Simulation summary

HSE06 on r2SCAN geometries predicts that an O atom (bonded to 3 Ga and 1 Zn; to 3 Ga without the defect; 3.06 Å from the defect) at an O vacancy holding two H (charge +2; as one H on metal and a hydroxyl; the missing O was bonded to 3 Zn; nearest metals Zn at 1.8 Å, Zn at 2.2 Å, Zn at 2.5 Å, Zn at 3.2 Å and In at 3.7 Å) in amorphous InGaZnO4 (cooled at 270 K/ps) (remark: such values missed their lab check; a learned potential made the glass) has a ¹⁷O NMR quadrupolar coupling parameter C_Q of 3.03 MHz.
ωB97M-V//ωB97X-D3(BJ) predicts that the reaction SnOI2(g) + e⁻ → SnOI(g) + I⁻(g) (remark: not checked against measurements) has a thermodynamic threshold (T = 0 K) of -1.29 eV.
harmonic transition-state theory on RPBE//rev-vdW-DF2 predicts that the reaction CCO* → C2* + O* on Ru(10-11) has a base-10 logarithm of the forward reaction rate constant in s⁻¹ at 200 °C of -7.0, a base-10 logarithm of the forward reaction rate constant in s⁻¹ at 300 °C of -3.7, a base-10 logarithm of the forward reaction rate constant in s⁻¹ at 400 °C of -1.4 and a lg(k_rev/s⁻¹) at 300 °C, site-normalised, unit coverages of -1.6.
r2SCAN+rVV10 gives Al,Ce-codoped polar orthorhombic (Pca2_1) Hf0.5Zr0.5O2 with Al on 12.5% and Ce on 6.25% of the cation sites and compensating vacancies on 3.12% of the O sites (stress-free, one quasi-random Hf13Zr13Al4Ce2O62 cell, lowest unconstrained path found for polarization reversal in 32 formula units) (remark: not checked against measurements) an activation barrier for ferroelectric switching of 55.4 meV per formula unit.
ωB97M-V/SMD//B3LYP-D4 with no outer waters gives [TiO2Cl(OH)]²⁻ dissolved in water (tetrahedral, singlet) a Wiberg bond order of the Ti–Cl bond of 0.58, a Ti–O(oxo) WBI of 1.48 and a Ti–OH Wiberg bond index of 0.69.
DFT-r2SCAN gives Cu substituting for Co at the coincidence interface of Si-terminated CoSi2(111) with Ta-terminated WC-type TaN(0001) (substituting on the most open Co site, one solute atom per 0.86 nm², matched at 7:12 surface cells, rotated by 10.9°, TaN strained by -2.2% and -2.2%) (remark: not checked against measurements; an idealized interface, with no sites tried inside the TaN) a bulk-to-segregation-site energy difference for the solute, substitutional in bulk CoSi2 as reference (negative = exothermic segregation) of 0.14 eV.
LAK + Boltzmann transport with a constant mean free path predicts that SnNi2Sc2 (space group P4/mbm, tetragonal) (r2SCAN structure) (remark: the same calculation in r2SCAN missed its lab check; the mean Hall coefficient's sign depends on the scattering that is assumed; so anisotropic that a polycrystal's value can lie far from the mean) has a low-field Hall coefficient R_0 for H ∥ a at T = 295 K of -0.284 ×10⁻¹⁰ m³/C, an ordinary Hall coefficient R_0 in the low-field limit (T = 295 K, H ∥ c, negative for electrons) of -7.29 ×10⁻¹⁰ m³/C and an orientation-averaged normal Hall coefficient at 295 K (low field, negative for n-type conduction) of -2.62 ×10⁻¹⁰ m³/C.
rev-vdW-DF2//r2SCAN+rVV10 gives the reaction 1/2 O2(g) → O(surface) on initially bare Rh(100), after adsorbing 0.9 O per nm² (1.15 nm² cell) (remark: r2SCAN+rVV10 missed its lab check) a mean ΔE_rxn from zero up to this coverage of -2.19 eV.
RPBE//r2SCAN+rVV10 predicts that the reaction NH2* + H* → NH3(g) (recombinative desorption) at an adatom and the nearest rest atom (N-H and In-NH2) on otherwise H-passivated InN(0001) slab with the 2×2 N-adatom structure (1.30 nm² cell) (remark: not checked against measurements; a structure isn't fully relaxed) has a reaction energy to the separated products of 1.91 eV and an E_des of the gaseous product of 0.60 eV.
transition-state theory on r2SCAN+rVV10 (no better than guessing on published processes) gives the initial uptake of HfCl4 after the inhibitor bis(dimethylamino)dimethylsilane (100 Pa; a layer with a one-molecule gap in each cell wherever it stays) on disordered RuO2 layer on Ru(0001), with 3.8 OH per nm² (a model of ruthenium's native oxide) versus amorphous SiO2 with 4.1 OH per nm² (precursor at 10 Pa) (remark: this method missed its lab check on sticking probabilities; first steps on ideal surfaces, not a film's selectivity; one patch of a glass that a learned potential made; the slab has a lower form; this approach missed its lab check on selectivity; uptake on SiO2 may be too high; uptake on oxidised Ru is rough) a log₁₀ of the uptake-rate ratio of oxidized Ru to SiO2 at 150 °C of 0.1, a log₁₀ of the uptake-rate ratio of oxidized Ru to SiO2 at 250 °C of 0.5 and a log₁₀ of the uptake-rate ratio of oxidized Ru to SiO2 at 350 °C of 1.1.
ωB97M-V//ωB97X-D3(BJ) predicts that bond cleavage in gaseous SiHCl2I⁻ yielding SiHCl2⁻ and a neutral I atom (remark: not checked against measurements) has a dissociation energy D_0 of 1.62 eV.
ωB97M-V//r2SCAN+rVV10 predicts that the reaction N-SiH2(NEt2)* + H → N-SiH2(NEtCHMe)* + H2 (hydrogen abstraction by a radical; following N-H* + SiH2(NEt2)2 → N-SiH2(NEt2)* + HNEt2; the grafted Si is bonded to one NH of the surface) on β-Si3N4(0001) with mixed NH2 (6.0 per nm²) and NH (6.0 per nm²) termination (1.50 nm² cell) (remark: not checked against measurements) has a binding energy before reaction (negative if bound) of 0.20 eV, a reaction energy ΔE, separated reactants → separated products of -0.49 eV, an energy of reaction from isolated reactants to adsorbed products, before any product desorbs of -0.53 eV and an E_des of the gaseous product of 0.04 eV.
r2SCAN+rVV10 predicts that Si2H6 on bare C54-phase TiSi2(001) (coverage 0.64 per nm², intact) (remark: partly dissociated, with a bond stretched by over 18%; the thin slab distorts; the surface is metastable, as it has a lower form; at best metastable, as a reacted form is lower in r2SCAN+rVV10) has a d_min(Si_ads-Ti_surf) of 2.59 angstrom, a min d(Si–Si) (adsorbate–substrate) of 2.36 angstrom, a d_min(H_ads-Ti_surf) of 1.87 angstrom, a largest change in Si-Si bond length on adsorption of 0.503 angstrom and a largest Si-H bond length change upon adsorption of 0.272 angstrom.
r2SCAN+rVV10 predicts that wurtzite-structure AlN with 4.17% of its cation sites occupied by Sc (stress-free, one quasi-random Al46Sc2N48 cell) has a static dielectric constant perpendicular to c at fixed strain of 7.97 and a static dielectric constant along c at fixed strain of 9.52.
ωB97M-V//ωB97X-D3(BJ) predicts that the gas-phase bond fission of OsOF2 yielding OsF2 + O (remark: not checked against measurements) has a dissociation energy at 0 K of 5.44 eV.
DFT-HSE06 predicts that monolayer puckered GeS (free-standing) containing O_S (remark: such sites, shapes and spins missed their lab check) has a total spin magnetisation (q = -1) of 1 Bohr magnetons, a minimum O–Ge distance for defect charge -1 of 1.79 angstrom, a Bader partial charge on the O atom, cell charge -1 of -1.32 e, a total spin magnetisation (q = -2) of 0.0 Bohr magnetons, a minimum O–Ge distance for defect charge -2 of 1.81 angstrom and a Bader partial charge on the O atom, cell charge -2 of -1.31 e.
transition-state theory on rev-vdW-DF2 with r2SCAN+rVV10's prefactor predicts that a Ru monomer on bare ZrN(100) (remark: the same calculation in r2SCAN+rVV10 missed its lab check on barriers; the program warned about an electronic state) has a jump rate per path along the easiest diffusion direction at 25 °C of 1.9e-08 s⁻¹, a jump rate per path along the easiest diffusion direction at 100 °C of 0.00021 s⁻¹, a jump rate per path along the easiest diffusion direction at 250 °C of 8.4 s⁻¹ and a jump rate per path along the easiest diffusion direction at 400 °C of 3000 s⁻¹.
r2SCAN+rVV10 gives the tetragonal (P42/nmc) phase of ZrO2 doped with Ba on 3.12% of cation sites, with 1.56% of the O sites vacant for charge compensation (clamped to the polar phase's (001) plane at -3% biaxial strain, in its own lowest orientation, one quasi-random Zr31BaO63 cell) (remark: not checked against measurements) an orientationally averaged ε_∞ of 5.05.
DFT-PBEsol predicts that titanium atom replacing aluminum at the Σ3 [1-10](112) symmetric tilt grain boundary in NiAl of CsCl type (one solute atom per 0.80 nm²) (remark: not checked against measurements) has a segregation energy at the most stable site, relative to a substitutional site in bulk NiAl (negative = favorable segregation) of -0.05 eV.
DD-r2SCAN gives interstitial Co in α-Al2O3 (space group R-3c) (net spin 0 μB at charge -1 and 1 μB at charge -2) a ΔQ (-1/-2) of 8.17 amu^½ Å and a largest shift in atomic position between the relaxed -1 and -2 charge states of 0.83 angstrom.
HSE06 on r2SCAN geometries predicts that a Zn atom (bonded to 4 O; 3.67 Å from the defect) at an O vacancy holding one H (charge +1; as H on metal; the missing O was bonded to 4 Zn; nearest metals Zn at 1.7 Å, Zn at 2.1 Å, Zn at 2.8 Å, Zn at 3.2 Å and Zn at 3.6 Å) in amorphous Ga-Zn-O with Ga:Zn = 1:5 (remark: such values missed their lab check; a learned potential made the glass; includes a lasting rearrangement of the glass) has a ⁶⁷Zn NQCC (C_Q) of -13.0 MHz.
transition-state theory on HSE06-D3(BJ)//r2SCAN+rVV10 predicts that the reaction OH* + EtSH → SEt* + H2O (surface group's replacement) on amorphous SiO2 with 4.1 OH per nm² (1.45 nm² cell) (remark: not checked against measurements; one patch of a glass that a learned potential made) has a decadic logarithm of the rate per available site in 1/s, from the gas phase over the barrier, at 1 Torr and 100 °C of -14.3, a decadic logarithm of the rate per available site in 1/s, from the gas phase over the barrier, at 1 Torr and 200 °C of -11.2, a decadic logarithm of the rate per available site in 1/s, from the gas phase over the barrier, at 1 Torr and 300 °C of -9.2, a decadic logarithm of the rate per available site in 1/s, from the gas phase over the barrier, at 1 Torr and 400 °C of -7.8, a log₁₀ of the first-order rate constant for reaction from the adsorbed state, in s⁻¹, at 100 °C of -13.5 and a log₁₀ of the first-order rate constant for reaction from the adsorbed state, in s⁻¹, at 200 °C of -8.2.
HSE06-D3(BJ)//r2SCAN+rVV10 predicts that the reaction Ru(tmm)(CO)3 → Ru(tmm)(CO)2* + CO (Ru(tmm)(CO)3 = tricarbonyl(trimethylenemethane)ruthenium) at a full inhibitor layer of acetic acid (bound by AcOH + OH* → C2H3O2* + H2O; 3.9 per nm²) on amorphous Ta2O5 with 4.7 OH per nm² (1.27 nm² cell) (remark: not checked against measurements; one patch of a glass that a learned potential made; the reference layer relaxed to a lower form; the slab has a lower form) has an adsorbed-product state energy with respect to the isolated reactants of 0.35 eV.
transition-state theory on RPBE with r2SCAN+rVV10's prefactor gives a single Ir adatom on Ir(111) with 1/4 ML of adsorbed N (remark: not checked against measurements; the added element's arrangement is assumed) a jump rate per path along the easiest diffusion direction at 25 °C of 0.00042 s⁻¹, a jump rate per path along the easiest diffusion direction at 100 °C of 0.67 s⁻¹, a jump rate per path along the easiest diffusion direction at 250 °C of 3000 s⁻¹ and a jump rate per path along the easiest diffusion direction at 400 °C of 310000 s⁻¹.
PBEsol (partly with r2SCAN force constants) + T-matrix and Boltzmann transport gives Pt on Si's site in 3C-SiC (space group F-43m) (charge +2, no free-carrier scattering, 1e20 defects/cm³) (remark: the same calculation in r2SCAN missed its lab check on dopants that give free carriers; the defect's scattering is probably a little low; from a small supercell, whose images affect the defect strongly) a lattice thermal conductivity at 300 K with a boundary scattering length of 20 nm of 29.4 W/(m·K), a lattice thermal conductivity at 300 K with a boundary scattering length of 100 nm of 63.6 W/(m·K) and a lattice thermal conductivity at 300 K with a boundary scattering length of 1000 nm of 97.3 W/(m·K).
DFT-r2SCAN predicts that an O atom (neighbours Zn at 1.98 Å (which has 4 O), Zn at 2.04 Å (4 O), Zn at 2.15 Å (5 O), In at 2.29 Å (5 O), Zn at 2.29 Å (5 O)) in amorphous In-Zn-O with In:Zn = 1:3 (defect-free, quenched sample 2) (remark: not checked against measurements; a learned potential made the glass) has an O 1s XPS binding energy shift (initial-state approximation) referenced to the mean of all O sites in the defect-free film of -0.14 eV.
HSE06 on r2SCAN geometries predicts that an O atom (bonded to 4 In; 3.29 Å from the defect) at interstitial H (charge +1; as a hydroxyl; nearest metals Ga at 2.4 Å, In at 2.7 Å, In at 2.7 Å, Ga at 2.9 Å and Ga at 3.1 Å) in amorphous In-Ga-Zn oxide (In:Ga:Zn = 4:1:1) (remark: such values missed their lab check; a learned potential made the glass; the sign means little, as η is near 1) has a ¹⁷O NMR quadrupolar coupling parameter C_Q of 2.66 MHz.
r2SCAN+rVV10 gives a 4-layer stack of H-MoTe2 in AbA BcB CaC AbA stacking (sites lettered from the bottom, anions in capitals, in an applied vertical field D/ε0, positive upward, atoms held fixed) (remark: not checked against measurements) a clamped-ion out-of-plane polarizability per unit area over ε_0 (derivative of the potential step with respect to the field) of 25.20 angstrom.
LAK on r2SCAN geometries gives a Ga atom (neighbours O at 1.84, 1.85 and 1.97 Å; nearest metal Zn at 2.80 Å; 2.26 Å from the defect) with the most spin in its sphere at an O vacancy (charge +1; the missing O was bonded to 2 Ga and 2 Zn; nearest metals Ga at 2.2 Å, Ga at 2.3 Å, Zn at 2.4 Å, Zn at 2.6 Å and Ga at 3.5 Å) in amorphous Ga-Zn-O with Ga:Zn = 2:1 (remark: a learned potential made the glass; this form is never the stable one in HSE06) a spin-up minus spin-down s-electron count in the atomic PAW sphere of 0.114 electrons, a p-projected spin density integrated over the atomic PAW sphere of 0.105 electrons and a d-projected spin population within the atomic PAW sphere of 0.008 electrons.
RPBE gives a Si dangling bond backed by two C and one N near the nitrided SiO<sub>2</sub>/4H-SiC(11-20) interface (0.6 Å into the 4H-SiC from interface 1, total charge 0, reaction: Si• + HF → Si-F + H) (remark: one path at one site in one model; not checked against measurements) a forward activation energy of 0.67 eV.
CCSD(T)//ωB97X-D3(BJ) gives the gas-phase ion-pair dissociation e⁻ + CH3CF=CH2 → CH3CFCH⁺ + H⁻ + e⁻ (parent molecule: 2-fluoropropene) (remark: not checked against measurements) a thermodynamic threshold (T = 0 K) of 13.24 eV.
PBEsol + Boltzmann transport predicts that Ag5Sr (space group P6/mmm, hexagonal) (remark: the same calculation in r2SCAN missed its lab check) has a phonon-limited electrical resistivity along a at 373 K of 11.3 μΩ cm, a ρ_c(373 K), phonon-limited of 5.64 μΩ cm and an average electrical resistivity over crystal directions at 373 K, phonon scattering only of 8.46 μΩ cm.